{"formula": "Nb4NiAs", "sg": "P4/mcc", "case": "neutral As vacancy, 24-atom cell", "xc": "AM05", "density of states within about 0.4 eV of the Fermi energy [states/eV per atom]": 1.040}
{"formula": "YScCu", "sg": "P4/nmm, No. 129", "case": "Y_Sc⁰ defect, 24-atom supercell", "xc": "r2SCAN meta-GGA", "average outward movement of the atoms coordinating the defect site [Å]": 0.082, "largest displacement of a host atom [Å]": 0.084}
{"formula": "CsScS2", "sg": "R3m, No. 160", "case": "P_S defect (site 2 of 2), site fraction 1/14", "xc": "v2-sregTM", "total magnetization of the cell [μ_B]": 0.999, "maximum local spin moment [μ_B]": 0.280}
{"formula": "Y3CoAl3Si2", "sg": "P31m, No. 157", "case": "Co_Si⁰ defect, 27-atom cell, μi = μi(pure element)", "xc": "mBEEF", "remark": "doubtful: it includes the strain energy of another functional's geometry", "formation energy [eV]": 1.61}
{"formula": "ZrAgAl", "case": "(100) film, about 11 Å thick, with Pd for the outermost Ag", "xc": "DFT (PBEsol)", "density of states within about 0.2 eV of the Fermi energy [states/eV per atom]": 0.748}
{"formula": "Zr2Ti3NbN6", "sg": "P3m1", "case": "Sn substituting for Zr (site 1 of 2), 1 in 8", "xc": "PET-OMat-S (machine-learned potential)", "energy of substitution [eV]": 6.02}
{"formula": "Ta5Mo", "sg": "P-3m1, No. 164", "case": "(10-10) facet, 15.9 Å thick layer", "xc": "r²SCAN+SOC", "work function φ [eV]": 3.83}
{"formula": "Ti2Pd2InSb", "sg": "Fdd2, No. 43", "case": "Cd_In defect, site fraction 1/4", "xc": "r2SCAN meta-GGA", "total magnetization of the cell [μ_B]": 0.999, "maximum local spin moment [μ_B]": 0.253}
{"formula": "Zr5NiZn4", "sg": "P4/mmm, No. 123", "case": "(1 0 1) facet, 9.6 Å thick layer", "xc": "r²SCAN+rVV10", "work function φ [eV]": 3.98}
{"formula": "Ta6Mo", "sg": "I4/mmm, No. 139", "case": "(0 0 1) facet, 11.5 Å thick layer", "xc": "DFT (PBEsol)", "calculated energy band gap [eV]": 0.00}
{"formula": "La2Co2Ge2N", "sg": "C2/m, No. 12", "case": "(0 1 0) facet, 7.9 Å thick layer", "xc": "vdW-DF3-opt2", "remark": "doubtful: it includes the strain energy of another functional's geometry", "surface energy σ [J m-2]": 1.60}
{"formula": "Mg3Cd4S4Se3", "sg": "P1, No. 1", "case": "P_S defect (next to 1 Cd and 3 Mg), site fraction 1/8", "xc": "PET-OMat-S (machine-learned potential)", "energy of substitution [eV]": 2.58}
{"formula": "Au6In2Sn", "sg": "C2/m, No. 12", "case": "(1 0 0) facet, 4.3 Å thick layer", "xc": "HSE06 hybrid DFT", "remark": "doubtful: it includes the strain energy of another functional's geometry", "surface energy σ [J m-2]": 0.66}
{"formula": "EuBi2O4Cl", "sg": "P4/mmm, No. 123", "case": "Br_Cl defect, site fraction 1/4", "xc": "mBEEF", "density of states within about 0.4 eV of the Fermi energy [states/eV per atom]": 0.217, "DOS spin polarization near EF [%]": 98.38, "total magnetization of the cell [μ_B]": 24, "maximum local spin moment [μ_B]": 6.089}
{"formula": "BaAuGa2", "sg": "Cmcm, No. 63", "case": "(0 0 1) facet, 10.8 Å thick layer", "xc": "r²SCAN+SOC", "remark": "doubtful: it includes the strain energy of another functional's geometry", "surface energy σ [J m-2]": 0.75}
{"formula": "bismuth selenobromide", "case": "Bi_Br⁰ defect in a sheet, 36-atom supercell", "xc": "DFT (PBEsol)", "total magnetization of the cell [μ_B]": 2}